When Se substituting for Te (site 5 of 7) in Cd4Hg3Te7 (space group C2) (1 in 14) is calculated with r2SCAN, the substitutional energy is -0.31 eV.

We ran MACE-MPA-0 (machine-learned potential) on $\mathrm{Hg_{Al}}$ in NiAs-type aluminum arsenide (space group P6$_{3}$/mmc) (1/18 substitution) and found that its substitutional energy is 1.61 eV.

We ran r2SCAN+rVV10 on $\mathrm{Br_{Se}}$ (next to 2 Bi and 1 Sb) in BiSbSe$_{2}$Te (space group P$\bar{1}$) (1/12 substitution) and found that its substitutional energy is -0.08 eV.

We ran r2SCAN on $\mathrm{In_{Mg}}$ in MgSnPAs (space group I2$_{1}$2$_{1}$2$_{1}$) (1/10 substitution) and found that its substitutional energy is 1.60 eV.

We ran SevenNet-l3i5 (machine-learned potential) on $\mathrm{Cu_{Pt}}$ (next to 8 Fe and 4 Pt) in Fe$_{5}$Pt$_{3}$ (space group Cmmm) (1/12 substitution) and found that its substitutional energy is 0.68 eV.

When Mo substituting for Ti in LiNbO3-type ZnTiO3 (space group R3c) (1 in 8) is calculated with r2SCAN-L (remark: doubtful: it includes the strain energy of another functional's geometry), the substitutional energy is 4.28 eV.

We ran HSE06 on $\mathrm{Sc_{Hf}}$ in HfTe$_{5}$ (hafnium pentatelluride) (space group Cmcm) (1/6 substitution) (remark: doubtful: it includes the strain energy of another functional's geometry) and found that its substitutional energy is -0.23 eV.

We ran HSE06 on $\mathrm{Cd_{Al}}$ in HfRh$_{4}$Zn$_{2}$Al (space group P4/mmm) (1/4 substitution) and found that its substitutional energy is 2.44 eV.

When $\mathrm{Se_{As}}$ in La$_{2}$PdZnAs$_{2}$O$_{2}$ (space group P$\bar{4}$m2) (1/8 substitution) is calculated with r2SCAN, the substitutional energy is -1.01 eV.

When $\mathrm{Pb_{Ti}}$ in Ti$_{3}$Sn (space group Pm$\bar{3}$m) (1/24 substitution) is calculated with PBEsol, the substitutional energy is 0.78 eV.

When $\mathrm{F_{O}}$ in cubic cadmium peroxide (1/16 substitution) is calculated with rSCAN (remark: doubtful: it includes the strain energy of another functional's geometry), the substitutional energy is -1.62 eV.

We ran r2SCAN on Mo substituting for Nb in Nb3In (space group Pm-3n) (1 in 24) and found that its substitutional energy is 0.19 eV.

When P substituting for Se (site 3 of 4) in Hf3TiSe8 (space group P-3m1) (1 in 24) is calculated with r2SCAN+D3(BJ), the substitutional energy is 1.81 eV.

When $\mathrm{Ge_{Cu}}$ (site 1 of 2) in γ′-Cu$_{3}$Al (1/24 substitution) is calculated with PET-OMat-S (machine-learned potential), the substitutional energy is 0.42 eV.

We ran r2SCAN+D3(BJ)-ATM+SOC on $\mathrm{Bi_{Ti}}$ (site 1 of 3) in MgTi$_{5}$N$_{6}$ (space group C2/m) (1/15 substitution) (remark: doubtful: it includes the strain energy of another functional's geometry) and found that its substitutional energy is 9.89 eV.

When I substituting for Te (next to 3 W) in WMoSe2Te2 (space group Pmm2) (1 in 8) is calculated with rev-vdW-DF2 (remark: doubtful: it includes the strain energy of another functional's geometry), the substitutional energy is 0.72 eV.

When Bi substituting for Pt in A15 Mo3Pt (space group Pm-3n) (1 in 8) is calculated with PET-OMAD-S (machine-learned potential), the substitutional energy is 2.05 eV.

When Co substituting for Ir (site 1 of 2) in Sc4Ir3Ni (space group I4/mmm) (1 in 12) is calculated with PBEsol, the substitutional energy is 1.39 eV.

When As substituting for Ge in PdNiGe (space group P4/nmm) (1 in 8) is calculated with PBEsol, the substitutional energy is 0.53 eV.

When $\mathrm{P_{S}}$ (next to 1 Mg and 3 Zn) in MgZn$_{3}$S$_{2}$Te$_{2}$ (space group Pm) (1/8 substitution) is calculated with LDA (remark: doubtful: it includes the strain energy of another functional's geometry), the substitutional energy is 1.94 eV.

We ran PBEsol on Sr substituting for La in LaBiTe (space group Pnma) (1 in 8) and found that its substitutional energy is 0.74 eV.

When Si substituting for Sn in SnGeS2Se2 (space group P21/m) (1 in 4) is calculated with optB86b-vdW (remark: doubtful: it includes the strain energy of another functional's geometry), the substitutional energy is 0.00 eV.

When $\mathrm{Cd_{In}}$ in RuIn$_{2}$ (space group P4/mmm) (1/16 substitution) is calculated with PET-MAD-S 1.6 (machine-learned potential), the substitutional energy is 0.49 eV.

When Te substituting for As (site 5 of 5) in In5Al3P3As5 (space group Pm) (1 in 10) is calculated with r2SCAN (remark: doubtful), the substitutional energy is 1.14 eV.

When $\mathrm{Hf_{Nb}}$ (site 2 of 5) in Nb$_{5}$CrCN$_{5}$ (space group Pm) (1/10 substitution) is calculated with r2SCAN+rVV10 (remark: not the ground state), the substitutional energy is -1.21 eV.

We ran PET-OMat-S (machine-learned potential) on $\mathrm{Sb_{Ge}}$ (8-fold site) in HfGe$_{2}$ (hafnium digermanide) (space group C2/c) (1/20 substitution) and found that its substitutional energy is 0.55 eV.

When $\mathrm{Sb_{Al}}$ (site 3 of 3) in RuAl$_{6}$ (space group Cmcm) (1/24 substitution) is calculated with BEEF-vdW, the substitutional energy is 1.58 eV.

We ran LAK on $\mathrm{Pb_{Ge}}$ (next to 3 S and 3 Te) in SnGe$_{2}$STe$_{2}$ (space group P3m1) (1/8 substitution) (remark: doubtful: it includes the strain energy of another functional's geometry) and found that its substitutional energy is -1.05 eV.

When $\mathrm{Al_{Pt}}$ (next to 11 Cu and 1 Pt) in Pt$_{3}$Cu$_{8}$ (space group C2/m) (1/9 substitution) is calculated with r2SCAN, the substitutional energy is -0.57 eV.

We ran revTPSS on $\mathrm{Ge_{Sn}}$ (next to 3 Se and 3 Te) in Pb$_{5}$Sn$_{2}$Se$_{2}$Te$_{5}$ (space group Cm) (1/6 substitution) (remark: doubtful: it includes the strain energy of another functional's geometry) and found that its substitutional energy is 0.78 eV.

When $\mathrm{Ge_{In}}$ (next to 2 As and 2 P) in In$_{5}$GaP$_{4}$As$_{2}$ (space group P$\bar{4}$m2) (1/10 substitution) is calculated with LDA (remark: doubtful: it includes the strain energy of another functional's geometry), the substitutional energy is 1.06 eV.

We ran r2SCAN+SOC on $\mathrm{Ga_{Al}}$ (site 1 of 2) in CuAl$_{3}$ (space group I4/mmm) (1/24 substitution) and found that its substitutional energy is 0.10 eV.